Task: estimate the HSE06 with spin–orbit coupling result for p-type carriers in ZnSb2 (P2_1/c, No. 14).
Answer: (PF/τ)_max (300 K) 8.2 ×10¹⁰ W/(m K² s), (PF/τ)_max (600 K) 17 ×10¹⁰ W/(m K² s) and (PF/τ)_max (900 K) 25 ×10¹⁰ W/(m K² s)

Q: What does r²SCAN+rVV10 give for BaLaCuSe3 (Cmcm)?
A: The formation energy from the elements is -1.87 eV/atom.

Q: What does r²SCAN+rVV10 give for r-BS (R-3m) (at 300 K)?
A: The 50% quantile of the κ_L-weighted phonon frequency distribution for a 100 nm grain size is 207 cm⁻¹ and the 90% quantile of the κ_L-weighted phonon frequency distribution for a 100 nm grain size is 333 cm⁻¹.

Task: estimate the r²SCAN result for Nb3B2 (P4/mbm, No. 127).
Answer: ∂P_a/∂T at constant strain at 300 K 3.8 MPa/K, ∂P_b/∂T at constant strain at 300 K 3.8 MPa/K and temperature derivative of thermal pressure in the c direction at 300 K 3.8 MPa/K

Task: estimate the PBEsol with spin–orbit coupling result for BaAuGa (P213).
Answer: phonon cutoff energy 26 meV

Task: estimate the r²SCAN result for fluorite-type HgF2.
Answer: ion-clamped dielectric constant 3.40, ε_ion 7.25, refractive index 1.84, birefringence 0.000, reflectance R (hν < E_g) 0.088 and electronic contribution to the polarizability 4.53 Å³ per formula unit

Task: estimate the r²SCAN+rVV10 and r²SCAN result for Sb6O5F8 (P1).
Answer: α_e 6.92 and effective LO phonon energy ħω_LO 39 meV

Task: estimate the r²SCAN result for ZnO (P3m1, No. 156) (at T = 300 K).
Answer: lattice thermal conductivity along the a axis within a single 100 nm grain 19 W m-1 K-1, lattice contribution to the thermal conductivity along b within one grain of size 100 nm 19 W m-1 K-1 and lattice thermal conductivity along the c axis within a single 100 nm grain 14 W m-1 K-1